Computed values

* Ti6Ga2C(10-11) surface (#164): DFT-r2SCAN surface energy 2.08 J m-2
* Y4NiS3(01-15) surface (#166), spin-paired calculation: DFT (LDA) surface energy 1.08 J m-2
* Zn2TiON2 (Cmc21), (101) surface: DFT-r2SCAN surface energy 1.57 J m-2
* Ca3WO6 (P21/c), (10-2) surface: r2SCAN+rVV10 (remark: perhaps lowered by a distortion) surface energy 1.31 J m-2
* Sr2ZnSbP(10-10) surface (#187): r2SCAN+rVV10 surface energy 0.45 J m-2
* Sc3CO2(105) surface (#71): DFT-r2SCAN surface energy 1.44 J m-2
* W6Mo(11-20) surface (#148): DFT-r2SCAN surface energy 3.64 J m-2
* La3HgO2(013) surface (#71): DFT-r2SCAN surface energy 0.85 J m-2
* Li2SrZn2Si2(01-15) surface (#166): DFT-r2SCAN surface energy 0.70 J m-2
* Zr5Sn3N(0001) surface (#193): DFT-r2SCAN surface energy 1.55 J m-2
* AgPtPS2(130) surface (#36): r2SCAN+rVV10 surface energy 0.95 J m-2
* AgHf4N3(0001) surface (#166): DFT-r2SCAN surface energy 1.55 J m-2